CuZn2Zr (F-43m)
functional: r²SCAN
R(450 nm): 42 %
R(550 nm): 45 %
R(633 nm): 53 %
R(650 nm): 54 %

Ba2PdGaAl6 (R-3m)
functional: r²SCAN
R(450 nm): 63 %
R(550 nm): 60 %
R(633 nm): 55 %
R(650 nm): 54 %

Li4PdRhTl2 (P-4m2)
functional: r²SCAN
R(450 nm): 54 %
R(550 nm): 62 %
R(633 nm): 67 %
R(650 nm): 69 %

CaCu5-type Fe5Th
functional: r²SCAN
R(450 nm): 55 %
R(550 nm): 60 %
R(633 nm): 58 %
R(650 nm): 59 %

Au6SiSr2Zn (R-3m)
functional: r²SCAN
R(450 nm): 53 %
R(550 nm): 61 %
R(633 nm): 64 %
R(650 nm): 63 %

Cs2OsP2 (Ibam)
functional: r2SCAN+rVV10
R(450 nm): 28 %
R(550 nm): 25 %
R(633 nm): 21 %
R(650 nm): 20 %

La2Ni3RuSn4 (P-4m2)
functional: r²SCAN
R(450 nm): 42 %
R(550 nm): 49 %
R(633 nm): 53 %
R(650 nm): 54 %

Ge3La2Pt4Si (P-4m2)
functional: r²SCAN
R(450 nm): 42 %
R(550 nm): 42 %
R(633 nm): 51 %
R(650 nm): 52 %

Ag4AuIn (Cmmm)
functional: r²SCAN
R(450 nm): 72 %
R(550 nm): 78 %
R(633 nm): 85 %
R(650 nm): 86 %

CaNi2Si3 (C2/m)
functional: r²SCAN
R(450 nm): 47 %
R(550 nm): 51 %
R(633 nm): 51 %
R(650 nm): 51 %

LaP2Ru (P21/m)
functional: r²SCAN
R(450 nm): 39 %
R(550 nm): 44 %
R(633 nm): 48 %
R(650 nm): 48 %

Ca8MgRh2 (C2/m)
functional: r²SCAN
R(450 nm): 48 %
R(550 nm): 59 %
R(633 nm): 59 %
R(650 nm): 59 %